First-principles data

GGA-PBE predicts that Nb3TaC2N2 in R-3m (-0.8% isotropic strain within the (0001) plane) has a N(E) within ~0.2 eV of EF of 0.417 states/eV per atom, a total energy per atom referenced to zero strain of 2.408 meV per atom and an average in-plane normal stress (+ tensile, − compressive) of -4.298 GPa.
LDA (VWN) predicts that CrWP2Cl2 in P-6m2 (at 1.5 GPa) has a N(E) within ~0.2 eV of EF of 0.812 states/eV per atom.